{"formula": "V_O in a-InGaZnO₄ (cooling rate 3 K/ps)", "case": "number of atoms: 168, sample index: 4", "xc": "HISS", "remark": "a learned potential made the glass; not checked against measurements", "(+2/0) charge transition level below the conduction band minimum, between the most stable site of each charge state [eV]": -0.15}